Formula & Space group & Case & Theory & Density of states within about 0.4 eV of the Fermi level [states/eV per atom] & Spin polarisation near the Fermi level [%] & Net spin moment of the cell [μB] & Largest spin moment on one atom [μB] \\
\hline
PdCo$_{13}$ & Cm & neutral vacant Co site (site 7 of 13), 42-atom supercell & PBEsol & 0.996 & -54.72 & 62.77 & 1.786 \\